formula; symmetry; case; method; remark; result
W3MoO12; R-3; -; PET-OMAD-S (machine-learned potential); -; volume 13.7 Å³ per atom
NiIr; R3̄m, #166; in the NiCu lattice; DFT-PBEsol; -; "mean distance to the nearest neighbour 2.473 Å; mean distance from the Ir site to its 12 nearest neighbours 2.479 Å"
Ag₂S; Cmcm, #63; (100) biaxial strain, ε = -2.4%; DFT-PBEsol; -; lowest optical phonon at the zone centre (negative if imaginary) 37.40 cm⁻¹
In₂Ga₃AlN₆; Cm, #8; +2.4% equibiaxial strain in (100), other strain components zero; GFN1-xTB (tight binding); -; "energy relative to the unstrained cell 9.907 meV/atom; mean in-plane stress, positive in tension 4.447 GPa"
Li2Al2SiGe3O12; P1; -; PET-OMat-S (machine-learned potential); -; volume 10.8 Å³ per atom
InB₂N₃; Cm, #8; +1.5% shear deformation between [100] and [010]; DFT-PBE; -; "mean distance to the nearest neighbour 1.570 Å; shortest distance from B to its first shell of neighbours 1.446 Å; longest distance from B to its first shell of neighbours 1.524 Å"
ZrIr₄Ga; F4̄3m, #216; -; DFT-PBE; doubtful: it includes the strain energy of another functional's geometry; formation energy -0.23 eV per atom
GaAl3P3As; Pmm2; -; DFT-HSE06; -; calculated smallest direct gap 2.259 eV